C on Si's site next to interstitial Co in diamond cubic Si in Fd-3m (in its lowest form at each charge) was studied in DD-r2SCAN (remark: the pair may not be bound), where its minimum eigenvalue of the elastic dipole tensor P(q = +1), electron chemical potential at the VBM (positive for a defect that expands the host) equals -12.6 eV, its intermediate principal component of the defect elastic dipole in charge state +1, Fermi energy at the valence-band maximum, positive for a defect that expands the host equals -12.4 eV and its elastic dipole tensor, max. principal value (q = +1, E_F at VBM, > 0 for expansion) equals -11.5 eV. Within DFT (PBEsol), an interstitial K atom in rhombohedral lanthanum aluminum oxide (in the lowest-lying minimum on its diffusion path) (remark: rough, as the host's stress is far from linear; a rival form or path lies close; not checked against measurements) is found to have a minimum eigenvalue of the elastic dipole tensor P(q = +1), electron chemical potential at the VBM (positive for a defect that expands the host) of 24.8 eV, an intermediate principal component of the defect elastic dipole in charge state +1, Fermi energy at the valence-band maximum, positive for a defect that expands the host of 28.8 eV and an elastic dipole tensor, max. principal value (q = +1, E_F at VBM, > 0 for expansion) of 40.9 eV. Within DD-r2SCAN, P on Si's site next to S on O's site in α-quartz SiO2 in P3221 (in its lowest form at each charge) (remark: not checked against measurements) is found to have a minimum eigenvalue of the elastic dipole tensor P(q = -1), electron chemical potential at the VBM (positive for a defect that expands the host) of 5.8 eV, an intermediate principal component of the defect elastic dipole in charge state -1, Fermi energy at the valence-band maximum, positive for a defect that expands the host of 8.3 eV and an elastic dipole tensor, max. principal value (q = -1, E_F at VBM, > 0 for expansion) of 12.5 eV. Within DFT (r2SCAN), a La substitutional on Hf next to an O-site vacancy in monoclinic hafnium dioxide (lowest-energy configuration for each charge state) (remark: the supercell may bias an open shell's anisotropy; not checked against measurements) is found to have a P_min (q = 0), lowest principal value of the elastic dipole tensor P_ij (P > 0 for expansion) of 3.7 eV, an intermediate principal elastic dipole component, charge 0 (sign convention: positive = expansive) of 12.5 eV and a highest principal component of the elastic dipole tensor, P_max (charge state 0, positive for expansion of the host) of 17.2 eV.